Computed values

Compound, Symmetry, Case, Functional, Remark, Result
second transition state for Si-N bond cleavage in the silicon nitride cluster model Si(OH)₃-N(SiH₃)₂ by NH₃ in water, -, "3 further explicit waters, etchant at 1 mol/L, associative path; at this point: Si-N breaks", ωB97M-V/SMD//B3LYP-D4, -, WBI(Si–N_leaving) 0.24; intrinsic atomic orbital (IAO) charge on the Si center 1.82 e; partial charge on the leaving nitrogen from intrinsic atomic orbital analysis -1.12 e
gas-phase electron-impact dissociative ionization e + WF₃(NH₂) → WF₂(NH₂)⁺ + F + 2e, -, -, B2GP-PLYP-D3(BJ)//ωB97X-D3(BJ), not checked against measurements; a ground state's spin is unsure, minimum energy thermochemically required for the reaction at 0 K 12.97 eV
gas-phase reaction Si(CH3)3(N(CH3)2) + Si(OH)3(Si(OH)3) → Si(CH3)3(Si(OH)3) + Si(OH)3(N(CH3)2), -, "second reactant: a molecular model of an oxygen vacancy, which is an Si-Si bond; surface modeled: silica", ωB97M-V//ωB97X-D3(BJ), "not checked against measurements; part of the path wasn't followed, so the barrier may be higher", "Δ‡H at 298 K (singlet PES, referenced to separated reactants) 94.0 kJ mol⁻¹"
clean TiN(100), -, "reaction Mo(NtBu)2(NMe2)2 → Mo(NtBu)2(NMe2)* + NMe2* (Mo(NtBu)2(NMe2)2 = bis(tert-butylimido)bis(dimethylamido)molybdenum) at a full inhibitor layer of pyridine (bound by pyridine → C5H4N* + ½ H2; 4.5 per nm²), less one molecule per cell,, simulation cell cross-section 1.78 nm²", r2SCAN+rVV10, "not checked against measurements; a product has no bond to the surface, and might desorb", "reaction energy before product desorption, relative to the separated reactants 0.32 eV"
(001)Ge/Al₂O₃ structure, -, O atom (bonded to 2 Al at 1.67 to 1.69 Å with an angle of 123°; 6.3 Å into the amorphous Al2O3 from the interface) in a stack, PBEsol ΔSCF on HSE06 geometries, atoms' shifts narrowly missed their lab check; one small model of the interface, ΔBE(O 1s) vs. the amorphous Al₂O₃ interior mean -1.06 eV; initial-state contribution to the O 1s core-level shift relative to the mean line inside the amorphous Al₂O₃ -1.09 eV; electronic relaxation contribution to the O 1s BE shift from the average over interior oxygen atoms of the amorphous Al₂O₃ 0.03 eV
Al(CH₃)F₂* on Rh(211), -, -, detailed balance with unit sticking on r2SCAN+rVV10//rev-vdW-DF2, "the same calculation in rev-vdW-DF2 missed its lab check on binding energies; some starts fell apart, so it may be short-lived; the slab's lower magnetic state isn't used", lg(k_des/s⁻¹) at T = 200 °C -6.9; lg(k_des/s⁻¹) at T = 300 °C -2.8; lg(k_des/s⁻¹) at T = 400 °C 0.0
CH₃C(CH₂)C(C)CH₂* on Ru(10-15), -, -, RPBE//rev-vdW-DF2, the same calculation in rev-vdW-DF2 missed its lab check, "E_f (vs. CH₄(g), H₂(g)) 5.81 eV"
an isolated pair of neutral Mg and Ta atoms, -, lowest electronic state found, scalar-relativistic r2SCAN, -, energy separation of the two lowest-lying electronic configurations found at an internuclear distance of 2.6 Å 0.17 eV
hydrolytic cleavage of the silicon–carbon bond of the low-k organosilicate model compound Si(CH₃)₃-CH₃ by H₃O⁺ in aqueous acid, -, "explicit solvation by 3 extra waters, 1 molar etchant, dissociative channel", ωB97M-V/C-PCM//B3LYP-D4, "this method missed its lab check; the change with temperature is unreliable; probably too high, as the hydronium must stay beside the bond", log10 of the Eyring rate constant per bond (s⁻¹) at 80 °C and 1 M etchant -12.0; log10 of the Eyring rate constant per bond (s⁻¹) at 160 °C and 1 M etchant -8.9
CH₃CH₂CH₂* → CH₃CHCH₂* + H* on the Si-terminated (10-11) surface of hexagonal MoSi₂, -, -, harmonic transition-state theory on RPBE//rev-vdW-DF2, "the surface itself rearranges; the barrier may be too low, as DFT didn't follow the whole path", log10 k_fwd (s⁻¹) at 200 °C -3.1; log10 k_fwd (s⁻¹) at 300 °C -0.4; log10 k_fwd (s⁻¹) at 400 °C 1.5; log10 of the reverse reaction rate per site in s⁻¹ at unit coverages and 300 °C -1.2
substitutional N at the O site in a-InGaZnO with In:Ga:Zn = 2:3:1, -, "charge -1, as a nitride ion, with N bonded to Ga at 1.83 Å, Ga at 1.84 Å, In at 2.09 Å", DFT-r2SCAN, a learned potential made the glass, "highest defect-mode frequency in the harmonic, fixed-host approximation 809 cm-1; net Bader charge of that nitrogen atom -1.57 e"
zinc-blende GaSb, F-43m, P on Ga's site, DD-RSH-CAM, "an unsure finite-size correction; a charge may not be stable; spin-orbit coupling matters here, and is left out", (1+/2+) double donor level above the valence band 0.15 eV; (1+/2+) double donor level below the conduction band 0.86 eV
gas-phase dissociation ZnMeCl → ZnCl + CH3, -, -, r2SCAN-D4//ωB97X-D3(BJ), not checked against measurements, "bond strength (BDE, 0 K) 3.01 eV"
a-GaZnO (Ga:Zn = 2:1), -, "O atom (bonded to 3 Ga at 1.80 to 2.04 Å), pristine, quenched model 2", HSE06 on r2SCAN geometries, such values missed their lab check; a learned potential made the glass, ¹⁷O quadrupolar coupling constant C_Q 4.92 MHz
gaseous Ti(OiPr)2, -, name: diisopropoxotitanium, B2GP-PLYP-D3(BJ)//ωB97X-D3(BJ), "the singlet is spin-contaminated, so the true gap is probably about twice this", "singlet–triplet splitting ΔE_ST (singlet minus triplet, no ZPE) 0.39 eV"
low-density amorphous InGaZnO₄ (4.75 g/cm³), -, "In atom (bonded to 6 O at 2.12 to 2.45 Å), pristine, quenched model 8", LAK on r2SCAN geometries, "such values missed their lab check, which had only other elements; a learned potential made the glass", ¹¹⁵In NQCC (C_Q) -97 MHz
bilayer of WSSe (Se-W-S from the bottom) on MoSSe (S-Mo-Se from the bottom) in AbA BaB stacking, -, "atomic planes listed from the bottom, A/B/C for anions, layers strained to share one in-plane unit cell", optB86b-vdW, not checked against measurements, electrostatic potential difference (vacuum above minus vacuum below) 59.0 mV; interlayer shear phonon frequency with the layers treated as rigid 18.7 cm-1; layer-breathing phonon frequency with the layers treated as rigid 30.6 cm-1
Si₂₈B₂₄N₅₄C₈H₁₀ model of amorphous SiBCN with 8 at.% hydrogen, -, "reaction Si-N + H2 → Si-H + H-N of one molecule with one Si-N bond, one representative bond of length 1.77 Å between the attacked Si (bound to 4 N) and the departing N (bound to 1 B and 2 Si, at 110° and 130° to the bond)", transition-state theory on r2SCAN+rVV10, not checked against measurements; the glass is a bond-switching model; this glass's gap and easiest reactions may be those of defects; may be several orders of magnitude too high; the highest of 2 saddles; the attacked bond doesn't fully break; no tunnelling or back reaction, "lg k at 25 °C (rate constant k in s⁻¹, reactant molecule already beside the bond) -41.1; log10 of the number of reactions per bond per second at 25 °C when equilibrated with the gas at 1 bar -42.9"
"antipolar Hf₀.₅Zr₀.₅O₂ (orthorhombic, Pbca, No. 61) with cation-site occupancies of 6.25% La and 3.12% Si and a compensating O-site vacancy fraction of 1.56%", -, "fully relaxed Zr₁₅Hf₁₄La₂SiO₆₃ supercell, one special quasi-random structure", r2SCAN+rVV10, -, effective coordination number of La 6.6; mean La bond length 2.405 Å; effective coordination number of Hf 6.6; mean Hf bond length 2.126 Å; effective coordination number of Zr 6.7; mean Zr bond length 2.149 Å
gaseous EtCOMe, -, name: 2-butanone, binary-encounter-Bethe (BEB) theory on Hartree-Fock orbitals with an ωB97M-V threshold, -, maximum total ionisation cross section by electron impact 11.1 Å²
reaction TeHF(g) + e⁻ → TeF⁻(g) + H(g), -, -, r2SCAN-D4//ωB97X-D3(BJ), not checked against measurements, minimum energy thermochemically required for the reaction at 0 K 0.51 eV
amorphous In-Ga-Zn oxide (In:Ga:Zn = 2:1:1), -, "In atom (neighbours O at 2.08, 2.17, 2.23 and 2.24 Å; H at 1.87 Å; nearest metal Zn at 3.32 Å; 1.87 Å from the defect) at an O vacancy holding one H (charge +1; as H on metal; the missing O was bonded to 2 In and 1 Ga; nearest metals In at 2.1 Å, In at 2.4 Å, Zn at 2.6 Å, Ga at 2.7 Å and Zn at 3.1 Å)", DFT-r2SCAN, "not checked against measurements; a learned potential made the glass; without the cell's charged background, about 0.2 eV higher per unit of positive charge; with the core hole its sign may differ", "initial-state In 1s binding energy relative to the average for indium in the defect-free film 0.55 eV; In 1s BE shift (initial state only, same atom, defective minus pristine) 0.27 eV"
gaseous Zn(dmae)2, -, name: bis(2-dimethylaminoethoxo)zinc, ωB97M-V//ωB97X-D3(BJ), not checked against measurements; the ion is at best metastable; a dipole-bound anion wouldn't show in this basis, EA_ad -0.51 eV
polar orthorhombic (Pca21) Hf0.5Zr0.5O2 with Ce on 6.25% of the cation sites, -, "(111) film at -3% biaxial strain, one quasi-random Hf15Zr15Ce2O64 cell, uniform polarization reversal with oxygen crossing the cation planes, through Pbcm", r2SCAN+rVV10, not checked against measurements, "activation barrier for ferroelectric switching 115.5 meV per formula unit; energy of the switched state relative to the initial state, with the dopant sites unchanged 8.7 meV per formula unit; P_s = ΔP/2 along the c axis 65.7 μC cm⁻²; out-of-plane spontaneous polarization 39.7 μC cm⁻²"
"multilayer MoSe₂ (N = 4, layer sequence AbA CaC AcA CaC)", -, "stacking written from the bottom layer up, anion sites capitalized", HSE06 on r2SCAN+rVV10 geometries, not checked against measurements, share of the CBM partial charge density in layer 1 from the bottom 8 %; share of the CBM partial charge density in layer 2 from the bottom 34 %; share of the CBM partial charge density in layer 3 from the bottom 41 %; share of the CBM partial charge density in layer 4 from the bottom 17 %
gas-phase reaction IrCp(C2H4)(CO) → IrCp(C2H4) + CO, -, -, a collision-limit estimate on PBE0-D3(BJ), not checked against measurements, "upper-bound log10 k(p→∞) at 200 °C, with k in s⁻¹ -11.5; upper-bound log10 k(p→∞) at 300 °C, with k in s⁻¹ -6.3; upper-bound log10 k(p→∞) at 400 °C, with k in s⁻¹ -2.7"
alpha-quartz GeO2, P3121, Cl on O's site, DD-RSH-CAM, -, distance between Cl and its nearest neighbor Ge in the +1 charge state 2.10 Å; chlorine displacement from the lattice site in the +1 charge state 0.38 Å; distance between Cl and its nearest neighbor Ge in the -1 charge state 2.32 Å; chlorine displacement from the lattice site in the -1 charge state 1.56 Å
monoclinic ZrO₂, #14, "Pd substitutional on Zr, global-minimum configuration found for each charge state", DD-r2SCAN, the supercell may bias an open shell's anisotropy; not checked against measurements, "min eig(P_ij), elastic dipole tensor, q = -1, E_F − E_VBM = 0 (positive for expansion) -2.6 eV; intermediate principal component of the defect elastic dipole in charge state -1, Fermi energy at the valence-band maximum, positive for a defect that expands the host 3.7 eV; P_max(q = -1, E_F = E_VBM), largest eigenvalue of the elastic dipole tensor (positive = expansion) 7.2 eV"
gas-phase reaction Ta(iPr)Cl4 → TaHCl4 + propene, -, -, PBE0-D3(BJ), not checked against measurements, "enthalpy of reaction at 298 K 118.4 kJ mol⁻¹; reaction entropy change at 298 K, 1 bar 166 J/(mol K)"
vacant O site in amorphous In–Ga oxide (In:Ga = 2:1), -, "sample #6, 180 atoms", HISS, a learned potential made the glass; not checked against measurements; the highest saddle's energy is only estimated; corrected for the glass's own relaxation, "activation energy for long-range migration out of the deepest trap site, charge +2 1.80 eV"
magnesium-doped tetragonal Hf₀.₅Zr₀.₅O₂ (space group P42/nmc) with Mg on 3.12% of its cation sites and compensating vacancies on 1.56% of its O sites, -, "+2% biaxial strain relative to the polar phase's (111) plane, lowest-energy orientation for this phase, one Zr₁₆Hf₁₅MgO₆₃ SQS cell", r2SCAN+rVV10, "the tetragonal cell is distorted, and is tetragonal only on average", effective coordination number of O 3.3; mean O bond length 2.138 Å
zinc-blende SiGe, -, "Se substitutional on Si, an ordered alloy, charge +2, atom: Si with 4 Ge at 2.39 to 2.41 Å, 4.0 Å from the defect", r2SCAN ΔSCF, such values missed their lab check; one k-point can split like atoms by about 0.3 eV; the frozen core may make Si's shifts 10 to 20% too large, "Si 2p core-electron binding energy shift (ΔCEBE) relative to the pristine lattice 0.55 eV; initial-state component of the silicon 2p XPS chemical shift, referenced to the defect-free host 0.55 eV; final-state term of the Si 2p CLS (referenced to the defect-free bulk) 0.00 eV"